{"formula": "Ta3Mo5", "sg": "Imm2, No. 44", "case": "-1% biaxial strain in the (100) plane", "xc": "EAM (force field)", "total energy per atom referenced to zero strain [meV atom⁻¹]": 3.710, "mean in-plane stress (negative in compression) [GPa]": -3.625}
{"formula": "PdAu", "sg": "R-3m, No. 166", "case": "-3% biaxial strain in the (11-20) plane", "xc": "EAM (force field)", "total energy per atom referenced to zero strain [meV atom⁻¹]": 17.74, "mean in-plane stress (negative in compression) [GPa]": -5.761}
{"formula": "rock-salt TiC", "case": "+0.5% uniaxial strain along [110]", "xc": "PET-OMAD-S (machine-learned potential)", "total energy per atom referenced to zero strain [meV atom⁻¹]": 0.260, "uniaxial stress (tension positive) [GPa]": 1.765}
{"formula": "Ga4Al3N3As4", "sg": "Imm2, No. 44", "case": "+1% biaxial strain in the (010) plane", "xc": "GGA-PBEsol", "total energy per atom referenced to zero strain [meV atom⁻¹]": 1.793, "mean in-plane stress (negative in compression) [GPa]": 1.802}
{"formula": "AgCuCdSiTe4", "sg": "I-4, No. 82", "case": "-0.8% biaxial strain in the (001) plane", "xc": "GGA-PBEsol", "total energy per atom referenced to zero strain [meV atom⁻¹]": 0.764, "mean in-plane stress (negative in compression) [GPa]": -0.432}
{"formula": "FePd8Cu2", "sg": "C2/m, No. 12", "case": "+2% biaxial strain in the (001) plane, other dimensions held", "xc": "EAM (force field)", "total energy per atom referenced to zero strain [meV atom⁻¹]": 13.57, "mean in-plane stress (negative in compression) [GPa]": 7.346}
{"formula": "GaAlPSb", "sg": "P3m1, No. 156", "case": "+3.38% shear strain between [0001] and [11-20]", "xc": "PET-MAD-S 1.6 (machine-learned potential)", "total energy per atom referenced to zero strain [meV atom⁻¹]": 2.435, "shear stress [GPa]": 0.967}
{"formula": "rock-salt ZnO", "sg": "Fm-3m", "case": "-0.5% uniaxial strain along [111]", "xc": "r²SCAN", "total energy per atom referenced to zero strain [meV atom⁻¹]": 0.185, "uniaxial stress (tension positive) [GPa]": -1.226}